With r²SCAN+rVV10, we obtain for antipolar orthorhombic (Pbca) HfO2 with Zr on 25% of the cation sites, with the dopants filling adjacent cation planes in turn, normal to the polar phase's a axis (Hf$_{24}$Zr$_8$O$_{64}$ supercell, cell shape and volume relaxed to zero stress) (remark: not checked against measurements) a relative energy (polar Pca2_1 phase = 0) of -18.4 meV per formula unit. Calculations on manganese-doped tetragonal Hf$_{0.5}$Zr$_{0.5}$O$_2$ (space group P42/nmc) with Mn on 9.38% of its cation sites and compensating vacancies on 4.69% of its O sites (stress-free, Zr$_{15}$Hf$_{14}$Mn$_3$O$_{61}$ SQS supercell, one configuration) with DFT (r2SCAN) (remark: the same calculation in r2SCAN+rVV10 missed its lab check; the tetragonal cell is distorted, and is tetragonal only on average; an electronic state is unsure) yield a relative energy (polar Pca2_1 phase = 0) of -24.9 meV per formula unit.